Calculated properties

Task: estimate the GGA-PBEsol result for L12 Pd3Sn [#221].
Answer: softest optical mode frequency at q = 0 (negative if unstable) 114.5 cm^-1

Task: estimate the optPBE-vdW result for ordered Sr0.5Ca0.5Cu [#225].
Answer: softest optical mode frequency at q = 0 (negative if unstable) 75.92 cm^-1

Q: What does PET-MAD-S 1.6 (machine-learned potential) give for CaZnGe [P63/mmc]?
A: The softest optical mode frequency at q = 0 (negative if unstable) is 54.11 cm^-1.

Q: What does rVV10 give for Sc4Se3SCl4 [#42] ((001) biaxial strain, ε = -1%)?
A: The softest optical mode frequency at q = 0 (negative if unstable) is 79.20 cm^-1.

Task: estimate the MACE-MPA-0 (machine-learned potential) result for Zr2Al [#140] (under uniaxial strain of +1.5% in the [100] direction).
Answer: softest optical mode frequency at q = 0 (negative if unstable) 40.07 cm^-1

Task: estimate the PET-OMat-S (machine-learned potential) result for BaGa [#166] (+3% strain along the [11-20] axis, no transverse cell relaxation).
Answer: softest optical mode frequency at q = 0 (negative if unstable) 21.61 cm^-1

Q: What does GGA-PBEsol give for Be2SnSiAs4 [#82] ((110) biaxial strain, ε = +1.6%)?
A: The softest optical mode frequency at q = 0 (negative if unstable) is 92.21 cm^-1.

Q: What does r²SCAN give for LaCo2Ga [R-3m]?
A: The softest optical mode frequency at q = 0 (negative if unstable) is 55.36 cm^-1.